{"compound": "Sc4AgCu2Ga", "space_group": "#166", "system": "substitutional Pd on the Ag site (PdAg), 1 in 4", "method": "HSE06", "electronic density of states near the Fermi level (within about 0.4 eV) [states/eV per atom]": 0.549}
{"compound": "SrAu2Sn2", "space_group": "#2", "method": "PBEsol", "electronic density of states near the Fermi level (within about 0.4 eV) [states/eV per atom]": 0.385}
{"compound": "VCo7", "space_group": "#187", "system": "neutral vacancy on the Co sublattice (v(Co)) (site 1 of 3), 24-atom cell", "method": "r2SCAN", "remark": "doubtful", "electronic density of states near the Fermi level (within about 0.4 eV) [states/eV per atom]": 0.849, "spin polarisation of the electronic states near the Fermi level [%]": -64.57, "net magnetic moment of the simulation cell (spin only) [μB]": 26.22, "largest local magnetic moment (spin contribution) [μB]": 1.929}
{"compound": "ordered Ba1.5Sr2.5CaZn", "space_group": "#44", "method": "LDA", "electronic density of states near the Fermi level (within about 0.4 eV) [states/eV per atom]": 1.083, "energy relative to the composition-weighted average of Ba4CaZn and Sr4CaZn in their P4/mmm forms [meV per atom]": -4.711}
{"compound": "SrCa3Mg", "space_group": "#221", "method": "PBEsol", "electronic density of states near the Fermi level (within about 0.4 eV) [states/eV per atom]": 1.115}
{"compound": "Sr3Pd7Ag2", "space_group": "#12", "system": "substitutional Ni on the Ag site (NiAg), 1 in 6", "method": "PBEsol", "electronic density of states near the Fermi level (within about 0.4 eV) [states/eV per atom]": 0.537, "spin polarisation of the electronic states near the Fermi level [%]": -4.57, "net magnetic moment of the simulation cell (spin only) [μB]": 0.358, "largest local magnetic moment (spin contribution) [μB]": 0.200}
{"compound": "Cu4MnTe4", "space_group": "#121", "method": "TM", "electronic density of states near the Fermi level (within about 0.4 eV) [states/eV per atom]": 0.469, "spin polarisation of the electronic states near the Fermi level [%]": 29.11, "largest local magnetic moment (spin contribution) [μB]": 3.757}
{"compound": "Sr7In3O2", "space_group": "#10", "system": "substitutional Ge on the In site (GeIn) (next to 2 In and 10 Sr), 1 in 6", "method": "PBEsol", "electronic density of states near the Fermi level (within about 0.4 eV) [states/eV per atom]": 0.391}
{"compound": "ScNiZn3", "space_group": "#221", "method": "SCAN", "electronic density of states near the Fermi level (within about 0.4 eV) [states/eV per atom]": 0.513}
{"compound": "In8Te3Se2S3", "space_group": "Cm", "method": "HSE12s", "electronic density of states near the Fermi level (within about 0.4 eV) [states/eV per atom]": 0.327}
{"compound": "Cu3SbSe4", "space_group": "#31", "method": "LDA", "electronic density of states near the Fermi level (within about 0.4 eV) [states/eV per atom]": 0.386}
{"compound": "Ti2SiMoC4", "space_group": "#156", "system": "substitutional Pb on the Si site (PbSi) (site 1 of 2), 1 in 6", "method": "r²SCAN+rVV10", "electronic density of states near the Fermi level (within about 0.4 eV) [states/eV per atom]": 0.361}
{"compound": "MgYAlGe2", "space_group": "#156", "system": "substitutional Li on the Mg site (LiMg), 25% Li", "method": "r²SCAN+SOC", "electronic density of states near the Fermi level (within about 0.4 eV) [states/eV per atom]": 0.189}
{"compound": "Ca2MgZn4Al3", "space_group": "P-4m2", "method": "HSE06", "electronic density of states near the Fermi level (within about 0.4 eV) [states/eV per atom]": 0.360}
{"compound": "La2Ir2Cu", "space_group": "C2/m", "system": "Hf substituting for La, 1 in 12", "method": "vdW-DF2", "electronic density of states near the Fermi level (within about 0.4 eV) [states/eV per atom]": 0.622}
{"compound": "Y2Pt9Ag", "space_group": "#123", "system": "neutral Ag on the Pt site (AgPt) (site 4 of 4), 24-atom cell", "method": "PBEsol", "electronic density of states near the Fermi level (within about 0.4 eV) [states/eV per atom]": 0.729}
{"compound": "Ti3Ge2", "space_group": "#127", "system": "neutral Ge on the Ti site (GeTi) (4-fold site), 30-atom cell", "method": "OFR2", "electronic density of states near the Fermi level (within about 0.4 eV) [states/eV per atom]": 0.710}
{"compound": "RuCoNiAl", "space_group": "#119", "system": "neutral B interstitial (B(i)), 32-atom cell", "method": "HISS", "electronic density of states near the Fermi level (within about 0.4 eV) [states/eV per atom]": 0.234, "spin polarisation of the electronic states near the Fermi level [%]": -5.18, "net magnetic moment of the simulation cell (spin only) [μB]": 31.04, "largest local magnetic moment (spin contribution) [μB]": 2.324}
{"compound": "NbTa3C2", "space_group": "C2/m", "method": "PBEsol", "electronic density of states near the Fermi level (within about 0.4 eV) [states/eV per atom]": 0.328}
{"compound": "Heusler ScCu2Ga", "space_group": "Fm-3m", "system": "Lu substituting for Sc, 1 in 8", "method": "rev-vdW-DF2", "electronic density of states near the Fermi level (within about 0.4 eV) [states/eV per atom]": 0.345}
{"compound": "Y3Ag3Ga8", "space_group": "#12", "system": "substitutional La on the Y site (LaY) (17-fold site), 1 in 6", "method": "r2SCAN", "electronic density of states near the Fermi level (within about 0.4 eV) [states/eV per atom]": 0.264}
{"compound": "Pt2CuAl", "space_group": "Pmmm", "system": "Zn substituting for Cu, 1 in 8", "method": "r²SCAN+rVV10", "electronic density of states near the Fermi level (within about 0.4 eV) [states/eV per atom]": 0.220}
{"compound": "ScRhCuSi2", "space_group": "#119", "system": "neutral Si on the Cu site (SiCu), 25-atom cell", "method": "SCAN+rVV10", "electronic density of states near the Fermi level (within about 0.4 eV) [states/eV per atom]": 0.470}
{"compound": "Sc3FeC3", "space_group": "#63", "system": "neutral vacancy on the Sc sublattice (VSc) (site 2 of 2), 28-atom cell", "method": "PBEsol", "electronic density of states near the Fermi level (within about 0.4 eV) [states/eV per atom]": 0.571}